Calculations on an interstitial Zn atom (Zn_{i}) in Si (neutral charge state, defect density 1×10²⁰ cm⁻³) with PBEsol (partly with r²SCAN force constants) + T-matrix and Boltzmann transport (remark: the same calculation in r2SCAN missed its lab check; from a small supercell, whose images affect the defect strongly) yield a mean phonon-defect scattering rate (1 THz) of 0.30 ns⁻¹, a mean phonon-defect scattering rate (1.5 THz) of 2.6 ns⁻¹, a mean phonon-defect scattering rate (2 THz) of 25 ns⁻¹, a mean phonon-defect scattering rate (3 THz) of 120 ns⁻¹, a mean phonon-defect scattering rate (4 THz) of 82 ns⁻¹ and a mean phonon-defect scattering rate (6 THz) of 100 ns⁻¹. Calculations on the nitrogen-on-oxygen substitutional defect in amorphous indium-gallium-zinc oxide (In:Ga:Zn molar ratio of 2:1:3) (former O site (originally 3 × In at 2.10/2.10/2.26 Å, 1 × Zn at 2.17 Å)) with HSE06 (relaxed in HSE06) (remark: a learned potential made the glass; not checked against measurements, and a related check on crystals missed; one site in one model) yield a reaction energy of filling the O vacancy (negative if favourable) (from ½N2, charge 0 when empty and -1 when filled, Fermi level at the conduction band minimum) of 0.65 eV and a reaction energy of filling the O vacancy (negative if favourable) (from ½N2, charge +2 when empty and -1 when filled, Fermi level at the conduction band minimum) of 1.43 eV. Calculations on the etch step *WOF3 + *F → WOF4(g) (the W is an adatom, and takes F from the terrace) on W(110) with a terrace F coverage of 3.5 nm⁻² (surface unit cell of 1.13 nm²) with r²SCAN+rVV10 (remark: not checked against measurements) yield a reaction energy (to the separated products) of 4.26 eV, a reaction energy (to the adsorbed products, before desorption) of 0.72 eV and a desorption energy of the gaseous product of 3.54 eV. With optB88-vdW//r²SCAN+rVV10, we obtain for tricarbonyl(2,3-dimethylbutadiene)ruthenium adsorbed on a full inhibitor layer of acetic acid (bound by AcOH + OH* → C2H3O2* + H2O; 0.7 per nm²) on methylated a-SiO2 representing SiOCH, with surface densities of 2.8 nm⁻² for Si-CH3 and 1.4 nm⁻² for OH (1.45 nm² surface unit cell) (remark: not checked against measurements; one patch of a glass that a learned potential made; the slab may have a lower form) a molecular adsorption energy (negative if bound) of -0.84 eV. Calculations on a free-standing (111) film of 10 cation layers cut from polar orthorhombic (Pca21) ZrO2 (polar axis c, with 1 × (F⁻ added on the positive face and O replaced by F on the negative face) per 46 Å² cell) with r²SCAN+rVV10 (remark: not checked against measurements) yield an effective coordination number in cation layer 7 (counted from the polarization's positive face) of 6.8, an effective coordination number in cation layer 8 (counted from the polarization's positive face) of 6.8, an effective coordination number in cation layer 9 (counted from the polarization's positive face) of 6.7 and an effective coordination number in cation layer 10 (counted from the polarization's positive face) of 5.8. Calculations on interstitial Li in h-BN (P63/mmc) with hybrid DFT (HSE06) (remark: a lower state may be missing; this method missed its lab check on levels) yield a zero phonon line (hole capture at charge 0) of 5.23 eV, a relaxation energy (hole capture at charge 0) of 0.84 eV, a mean phonon energy (hole capture at charge 0) of 114 meV, a lower bound on the Huang Rhys factor (hole capture at charge 0) of 7.3, a classical barrier to nonradiative capture (hole capture at charge 0) of 5.74 eV and an emission peak if radiative (hole capture at charge 0) of 4.39 eV. With ωB97M-V//ωB97X-D3(BJ), we obtain for gaseous MoO2(OH)2 (name: dihydroxodioxomolybdenum) a change in the cation's energy on relaxing from the neutral's geometry of -0.61 eV and a change in the anion's energy on relaxing from the neutral's geometry of -1.22 eV. Calculations on the gas-phase dissociative ionization e⁻ + TaI → Ta + I⁺ + 2 e⁻ with PBE0-D3(BJ)//ωB97X-D3(BJ) (remark: not checked against measurements; includes a large, rough spin-orbit shift; a ground state's spin is unsure; an atom's spin-orbit lowering may be too small) yield a thermochemical threshold energy at 0 K of 13.15 eV. Calculations on monoclinic Hf0.5Zr0.5O2 of space group P21/c doped with Y (6.25% of cation sites) and Ti (3.12% of cation sites), compensated by vacancies on 1.56% of O sites (fully relaxed Zr15Hf14Y2TiO63 supercell, one special quasi-random structure) with DFT (r2SCAN) (remark: not checked against measurements) yield a mean optical permittivity of 4.67. Calculations on a Cl atom (bonded to Ti of the surface) of reacted Si(nPr)Cl3 (split into C3H7Cl2Si (on Ti) and Cl (on Ti)) on pristine TiN (100) facet (θ = 0.86 nm⁻²) with r²SCAN+rVV10 (remark: other products may be lower) yield a bond length Cl-Ti (to the surface) of 2.36 Å and a height above the adsorbate-free surface's top heavy atom of 2.4 Å. Calculations on the hydrolytic cleavage of the Si–Cl bond in SiCl2(OH)-Cl in liquid water (3 additional explicit water molecules, pure water, associative mechanism) with ωB97M-V/C-PCM//B3LYP-D4 (remark: this method missed its lab check) yield a Gibbs energy of the reactant complex relative to the separated reactants (25 °C) of 9.0 kJ/mol, a Gibbs energy of the first transition state relative to the separated reactants (Si-O forms, 25 °C) of 35.6 kJ/mol, a Gibbs energy of the first intermediate relative to the separated reactants (adduct, 25 °C) of 19.0 kJ/mol, a Gibbs energy of the second intermediate relative to the separated reactants (adduct, 25 °C) of 9.2 kJ/mol, a Gibbs energy of the third transition state relative to the separated reactants (Si-Cl breaks, 25 °C) of 10.2 kJ/mol and a Gibbs energy of the product complex relative to the separated reactants (25 °C) of -27.4 kJ/mol. With ωB97M-V//ωB97X-D3(BJ), we obtain for the gas-phase dissociation InCl2Br⁻ → InClBr + Cl⁻ (remark: not checked against measurements) a dissociation energy at 0 K of 2.52 eV.